DFT results

CdMgSe5Zn3 in Imm2, (100) slab, 8.2 Å film by DFT (r2SCAN) → calculated band gap 2.25 eV
BrClK2 in R-3m by DFT (LDA) → calculated widest band gap in the vicinity of the Fermi level 4.481 eV, calculated energy of the lowest unoccupied state relative to the highest occupied state 4.481 eV
GeHfO4 in Cmmm, (100) slab, 9.8 Å film by DFT-PBE → valence band maximum below the vacuum level 7.70 eV
GaAl3As3Sb in Cm, (010) surface, 6.1 Å film by PBE+D3(BJ) (remark: doubtful: it includes the strain energy of another functional's geometry) → E_surf 0.92 J m-2
AlAs5Ga4 in Imm2 by DFT (r2SCAN) → average volume per atom 22.8 Å³/atom
CuO4Sn3 in Pmm2, neutral V_Sn (site 2 of 2), 32-atom cell, from the pure elements by PBE+D3(BJ) → formation energy E_f 2.58 eV
GaInP2 in P3m1, Si_In (site 1 of 2), 1 in 8 by DFT-PBEsol → length of lattice vector a 7.988 Å, unit cell dimension c 6.459 Å, average distance from the dopant site to its 4 nearest neighbors 2.305 Å, change in cell volume per atom -1.712 %
willemite-II N4Si3 in I-43d, C_N, 1 in 16 by r²SCAN+D4 → net spin magnetic moment per cell 1 Bohr magnetons, highest spin moment of any atom 0.386 Bohr magnetons